When an O atom (neighbours In at 2.09 Å (which has 5 O), In at 2.17 Å (6 O), In at 2.28 Å (6 O), In at 2.42 Å (6 O)) in a-InGaZnO (In:Ga:Zn = 3:2:1) (defect-free, quenched sample 1) is calculated with LAK ΔSCF on r²SCAN geometries (remark: not checked against measurements; a learned potential made the glass), the ΔEB(O 1s) with respect to the pristine-film O average is -0.56 eV.

We ran harmonic transition-state theory on rev-vdW-DF2 on SiI3N(C(CH3)(NCH(CH3)2))(CH(CH3)2)* → iPr-amd* + SiI3* on the Ni/Si-terminated NiSi(111) surface (iPr-amd: N,N'-diisopropylacetamidinate) (remark: this method missed its lab check on barriers; only an estimate, as no saddle converged) and found that its common logarithm of the rate constant of the back reaction in s⁻¹ per site, at 300 °C and unit coverages is -9.6 and its reactive sticking coefficient at 300 °C (log10) is -1.2.

When Al in place of one Si atom 5.6 Å below the Si-terminated ZrSi2(021) surface (axes c < a < b) is calculated with rev-vdW-DF2 (remark: this method missed its lab check on pure metals), the reaction energy ΔE for host + Al(s) → Al-substituted host + Si(s) is 0.54 eV.

When interstitial H next to interstitial O in β-Si3N4 [P63/m] (net spin 1 μB at charge 0 and 0 μB at charge -1, in a metastable form at charge 0) is calculated with DD-r²SCAN (remark: one charge is never the lowest (negative U)), the (0/−) CTL above the VBM is 1.71 eV and the (0/−) CTL below the CBM is 5.24 eV.

When Ge–Si bond cleavage in GeH(GeH3)2-SiH3 (a cluster model of SiGe) by HF2⁻ in aqueous solution (3 further explicit waters, etchant at 1 mol/L, direct path with no adduct) is calculated with LC-ωPBE-D3(BJ)/SMD//B3LYP-D4 (remark: this method missed its lab check), the ΔG of the reactant complex vs. separated reactants (25 °C) is 31.1 kJ mol⁻¹, the relative Gibbs energy ΔG of the intermediate (bond cleaved, incoming group bound to the central atom, 25 °C, separated reactants as zero) is 193.1 kJ mol⁻¹, the ΔG‡ of TS2 measured from the separated reactants at 25 °C (Ge–O formation with 2 H transfers) is 193.3 kJ mol⁻¹ and the ΔG of the product complex vs. separated reactants (25 °C) is 41.4 kJ mol⁻¹.

When the gas-phase dissociative ionization e⁻ + Sn(OtBu)3 → Sn(OtBu)2 + OtBu⁺ (rearranged) + 2 e⁻ is calculated with r²SCAN-D4//ωB97X-D3(BJ) (remark: not checked against measurements), the thermochemical threshold at 0 K is 7.44 eV.

When an In atom (bonded to 5 O; 3.33 Å from the defect) at interstitial H (charge -1; as H on metal; nearest metals In at 1.7 Å, In at 3.0 Å, Ga at 3.2 Å, In at 3.3 Å and Zn at 3.6 Å) in reduced-density amorphous InGaZnO4 (ρ = 4.75 g cm⁻³) is calculated with HSE06 on r²SCAN geometries (remark: such values missed their lab check, which had only other elements; a learned potential made the glass; usually not the lowest form at this charge), the C_Q (e²qQ/h) of ¹¹⁵In is 237 MHz.

When the reaction Hf(NMe2)4 → C8H23HfN4* + H* (by C-H scission; Hf(NMe2)4 = tetrakis(dimethylamido)hafnium) at a full inhibitor layer of (dimethylamino)trimethylsilane (bound by SiMe3(NMe2) → SiC5H14N* + ½ H2; 1.9 per nm²) on clean (0001) surface of ruthenium (1.57 nm² cell) is calculated with rev-vdW-DF2//r²SCAN+rVV10 (remark: not checked against measurements; the inhibitors move aside, over an unknown barrier), the energy of the transition state with respect to the separated reactants is 0.54 eV, the reaction barrier from the adsorbed state is 1.12 eV, the ETS(inhibited) − ETS(uninhibited), each at its best site is 3.37 eV and the reaction energy to the adsorbed products, relative to the separated reactants is -0.05 eV.